TaSi2 (P3112), Zr substituting for Ta, 1 in 9 by PBEsol => substitution energy -0.3 eV
gamma-Mg$_2$O$_4$Si, neutral vacant magnesium site, 28-site supercell by PBEsol => net spin moment of the cell 2 μB, largest spin moment on one atom 0.239 μB